With DFT-r2SCAN, we obtain for ZrPd6In5 (space group Immm) an ε″ (interband, 0.5 eV) of 95, an ε″ (interband, 0.75 eV) of 61, an ε″ (interband, 1 eV) of 43, an ε″ (interband, 1.25 eV) of 33, an ε″ (interband, 1.5 eV) of 24 and an ε″ (interband, 2 eV) of 16.
Calculations on Cu3TeS (space group #11) with r2SCAN+rVV10 yield a mean Cu Bader volume of 13.7 Å³, a mean Te Bader volume of 27.5 Å³ and a mean S Bader volume of 21.9 Å³.
With DFT-r2SCAN, we obtain for intermetallic Zr2Cu (space group #12) a L* of 81, a CIE 1976 a* coordinate of 3, a b* value of 1 and a C* of 3.
With DFT-r2SCAN, we obtain for intermetallic La2PdGa2 (space group #12) a spectral width of the indefinite-permittivity range of 0.00 eV and an avg. Im ε_inter for λ from 800 to 2500 nm of 39.
With DFT-HSE06, we obtain for magnesium palladium silicide (Mg2PdSi) (space group #194) a calculated band gap of 0.00 eV.
Calculations on KHoSiS4 (space group #4) with r2SCAN shifted to the HSE06 gap yield a n(0) of 2.13, an ion-clamped dielectric constant of 4.52, an optical constant n at 589 nm of 2.20, a zero-frequency electronic birefringence Δn(0) of 0.085, a refractive-index anisotropy at 589 nm of 0.101 and an Abbe number Vd of 21.
With r2SCAN+rVV10, we obtain for ordered Rb0.5Na0.5SnBr3 (space group #146) a closest Sn–Br contact distance of 2.79 angstrom, a closest Na–Br contact distance of 2.98 angstrom and a closest Rb–Br contact distance of 3.36 angstrom.
With DFT-r2SCAN, we obtain for zinc selenate (ZnSeO4) (space group #82) an electron band mass of 0.58 m_0.
With DFT-r2SCAN, we obtain for CaMg3SiN4 (space group I41/a) a ΔE(VB1–VB2) of 0.00 eV.
Calculations on Ti12PdZn3 (space group P4/mmm) with DFT-r2SCAN yield an electronic DOS at the Fermi energy of 0.92 per eV per atom.
Calculations on zirconium tungsten silicide (Zr2W3Si4) (space group #14) with DFT-r2SCAN (remark: metallic, and in good metals electrons carry most of the heat) yield a Pugh's ratio B/G of 2.03, a longitudinal sound velocity of 5.92 km/s, a transverse speed of sound of 3.23 km/s, a vm of 3.60 km/s, a Debye temperature TD of 429 K and an amorphous limit of the lattice thermal conductivity of 1.1 W/(m K).
With r2SCAN+rVV10, we obtain for rubidium samarium copper selenide (RbSm2CuSe4) (space group #63) (remark: 4f levels left out) a band gap pressure coefficient of -41.5 meV/GPa, a calculated band-gap deformation potential dE_g/d ln V of 2.07 eV, a calculated volume deformation potential of the minimum direct band gap of 1.40 eV and a B of 50.0 GPa.
With DFT-r2SCAN, we obtain for intermetallic Ti2Ag3 (space group #129) a L* of 78, a CIE 1976 a* coordinate of 1, a b* value of 8 and a C* of 8.
Calculations on Hg2SeIBr (space group C2/m) with r2SCAN+rVV10 yield a number of electrons in occupied 4p states per Br atom of 5.5 and a Br 4p-band center vs. VBM (occupied states) of -2.31 eV.
With DFT-r2SCAN, we obtain for HfZr2NiRu2Al3 (space group Amm2) a DOS at the Fermi level (SOC included) of 0.60 per eV per atom and a binding energy per atom relative to free atoms (SOC included) of 5.66 eV per atom.
Calculations on MgAg3Ga3 (space group R-3) with DFT-r2SCAN yield an average net Bader charge per Mg atom of 1.57 e, an average net Bader charge per Ag atom of -0.63 e and an average net Bader charge per Ga atom of 0.10 e.
Calculations on calcium iron molybdenum oxide (Ca2FeMoO6) (space group #12) with r2SCAN+U yield a mean Ca Bader volume of 11.8 Å³, a mean Fe Bader volume of 8.8 Å³, a mean Mo Bader volume of 8.3 Å³ and a mean O Bader volume of 12.8 Å³.
With DFT-r2SCAN, we obtain for yttrium gold oxide (YAuO3) (space group #57) an average net Bader charge per Y atom of 2.29 e, an average net Bader charge per Au atom of 1.13 e and an average net Bader charge per O atom of -1.14 e.
Calculations on calcium cadmium tin bromide (Ca2CdSnBr8) (space group #10) with r2SCAN+rVV10 yield a number of electrons in occupied 4d states per Cd atom of 10, a Cd 4d-band center vs. VBM (occupied states) of -8.10 eV, a number of electrons in occupied 5s states per Sn atom of 2.0, a Sn 5s-band center vs. VBM (occupied states) of -4.92 eV, a number of electrons in occupied 5p states per Sn atom of 1.4 and a number of electrons in occupied 4p states per Br atom of 5.6.
Calculations on KBaSbO4 (space group #107) with DFT-r2SCAN yield a number of electrons in occupied 5p states per Sb atom of 1.1, a Sb 5p-band center vs. VBM (occupied states) of -4.38 eV, a number of electrons in occupied 2p states per O atom of 5.2 and an O 2p-band center vs. VBM (occupied states) of -1.69 eV.
Calculations on platinum gallium silicide (Pt4GaSi) (space group #123) with DFT-r2SCAN yield a plasma frequency of 6.17 eV, a square root of the mean-square Fermi velocity of 12.9 ×10⁵ m/s, a ρλ of 17.2 ×10⁻¹⁶ Ω m², a smallest intraband plasma frequency of 6.16 eV, a Drude plasma energy (maximum over directions) of 6.20 eV and a best-axis ρλ of 17.0 ×10⁻¹⁶ Ω m².
Calculations on Ag2CrO2 (space group P-3m1) with r2SCAN+U yield a small-sphere absorption in water over the 400–700 nm range of 21 μm²/μm³ and a small-sphere absorption in water over the 700–1350 nm range of 14 μm²/μm³.
With r2SCAN+U, we obtain for CrTiTaO6 (space group P42nm) a density-of-states mass of conduction electrons of 2.1 m_0, an effective DOS Nc (T = 300 K) of 7.7e+19 per cm³, an energy difference from the first conduction band to the next with the same spin of 0.00 eV, a mh* of 6.7 m_0, a density-of-states mass md* for holes of 10 m_0 and an effective density of states in the valence band at 300 K of 8.4e+20 per cm³.
Calculations on TiTaCu (space group P4/nmm) with DFT-r2SCAN yield a formation enthalpy of -0.06 eV per atom.
With DFT-r2SCAN, we obtain for Y3IrPt2In2Sn (space group Amm2) an ε″ (interband, 0.5 eV) of 43, an ε″ (interband, 0.75 eV) of 29, an ε″ (interband, 1 eV) of 23, an ε″ (interband, 1.25 eV) of 17, an ε″ (interband, 1.5 eV) of 13 and an ε″ (interband, 2 eV) of 17.
With DFT-r2SCAN, we obtain for intermetallic V4Cr5 (space group #139) a ρ_calc of 6.73 g/cm³.
With DFT-r2SCAN, we obtain for intermetallic RhIrGa4 (space group #141) a resistivity–mean free path product along the worst axis of 9.02 ×10⁻¹⁶ Ω m².
With DFT-r2SCAN, we obtain for intermetallic Zr2Ti2Zn (space group #15) a net magnetization of 0.00 μ_B/atom.
Calculations on C26H20N2O2S4 (space group P-1) with r2SCAN+rVV10 yield a number of electrons in occupied 2p states per C atom of 2.7, a C 2p-band center vs. VBM (occupied states) of -5.42 eV, a number of electrons in occupied 1s states per H atom of 0.7, a H 1s-band center vs. VBM (occupied states) of -5.82 eV, a number of electrons in occupied 2p states per O atom of 4.6 and an O 2p-band center vs. VBM (occupied states) of -4.48 eV.
With r2SCAN+rVV10, we obtain for ordered Cs0.25Rb0.5K0.25Br (space group #10) a mean Cs Bader volume of 39.1 Å³, a mean Rb Bader volume of 29.8 Å³, a mean K Bader volume of 23.8 Å³ and a mean Br Bader volume of 49.0 Å³.
With r2SCAN+rVV10, we obtain for calcium bismuth oxide (Ca3Bi2O) (space group #63) an ε″ (interband, 0.5 eV) of 1.8, an ε″ (interband, 0.75 eV) of 0.61, an ε″ (interband, 1 eV) of 0.46, an ε″ (interband, 1.25 eV) of 0.35, an ε″ (interband, 1.5 eV) of 0.47 and an ε″ (interband, 2 eV) of 0.65.
Calculations on Rh2PdAl3 (space group P4/mmm) with DFT-r2SCAN yield a principal component of the electric field gradient at the rhodium site of 2.31 ×10²¹ V/m², a Rh-site field-gradient asymmetry parameter of 0.00, a principal component of the electric field gradient at the palladium site of 0.90 ×10²¹ V/m², a Pd-site field-gradient asymmetry parameter of 0.00, a Pd quadrupolar coupling constant CQ (absolute value) of 14.4 MHz and a highest zero-field quadrupole resonance frequency of the Pd nuclei of 4.32 MHz.